{"compound": "hexagonal CSc2Se", "space_group": "P6_3/mmc, No. 194", "method": "DFT (PBEsol)", "density of states within about 0.2 eV of the Fermi level [states/eV per atom]": 0.111, "shear modulus (Hill average) [GPa]": 88.26, "Young's modulus (Hill average) [GPa]": 214.2, "elastic constant C11 [GPa]": 233.4, "elastic constant C12 [GPa]": 67.72, "elastic constant C13 [GPa]": 67.52}
{"compound": "rhombohedral NaO6ScTi2", "space_group": "R3, No. 146", "method": "HSE06 hybrid DFT", "calculated band gap [eV]": 4.9}
{"compound": "tetragonal Au3Hg2", "space_group": "I4/mmm, No. 139", "method": "DFT (PBEsol)", "calculated band gap [eV]": 0.0}
{"compound": "orthorhombic Cu3S2TaTe2", "space_group": "Cmm2, No. 35", "system": "uniaxial strain ε = -1.5% along [010]", "method": "PET-MAD-S 1.6 (machine-learned potential)", "volume [Å³/atom]": 23}
{"compound": "triclinic Al3GeIn3Sc3Sn2", "space_group": "P-1, No. 2", "method": "DFT (PBEsol)", "longitudinal speed of sound in a polycrystal [km/s]": 4.466, "transverse speed of sound in a polycrystal [km/s]": 2.337, "elastic Debye temperature [K]": 285.8}
{"compound": "cubic Rh4SSc4Te3", "space_group": "P-43m, No. 215", "method": "r2SCAN meta-GGA", "hole mass (harmonic mean over directions) [m_e]": 0.183, "highest zone-centre vibration of the computed cell [cm⁻¹]": 262.7, "energy of mixing from ScRhTe and ScRhS in the F-43m structure [meV/atom]": 34.35}
{"compound": "rhombohedral F3SnTl", "space_group": "R-3, No. 148", "method": "DFT-LDA", "volume [Å³/atom]": 19}
{"compound": "Al4P2AsSb", "space_group": "Amm2", "system": "+0.75% biaxial strain in the (001) plane", "method": "DFT (PBEsol)", "energy relative to the unstrained cell [meV/atom]": 0.828, "mean in-plane stress, positive in tension [GPa]": 0.785}
{"compound": "orthorhombic AgSb", "space_group": "Amm2, No. 38", "method": "r2SCAN meta-GGA", "energy of formation [eV/atom]": 0.2}
{"compound": "tetragonal AgInSn2", "space_group": "P4/mmm, No. 123", "method": "HSEsol", "calculated band gap [eV]": 0.0}
{"compound": "TiCuAl4", "space_group": "I4/mmm", "method": "DFT-LDA", "volume [Å³/atom]": 18}
{"compound": "monoclinic Al2InN4Sc", "space_group": "C2/m, No. 12", "method": "TPSSh", "calculated smallest direct gap [eV]": 2.883}